Simulation summary

We ran RPBE on Rh_2 cluster on TiN(111) with NH at 100% of the next-layer N sites (lowest-energy isomer identified, without surface reaction) (remark: the same calculation in r2SCAN+rVV10 missed its lab check; rests on an intact structure that is metastable against reacting with the surface; an idealized termination; the flat form isn't level) and found that its average adatom–adatom binding energy per atom of the cluster, isolated-adatom reference (positive = attractive) is 0.19 eV, its E_detach (one atom to an isolated adatom) is 0.39 eV, its formation energy per atom with respect to bulk metal is 3.12 eV and its per-atom atomisation energy of the adsorbed cluster into gas-phase atoms, leaving the clean slab is 1.86 eV.